Simulation summary

1. ordered InTe$_{0.5}$Se$_{0.5}$ [P6$_3$mc], two-dimensional (2D) nanosheet, 1-layer: LDA+SOC (remark: doubtful) ionization potential 5.21 eV
2. Al$_3$S$_4$ [Fd$\bar{3}$m]: PBEsol lattice constant a 9.995 Å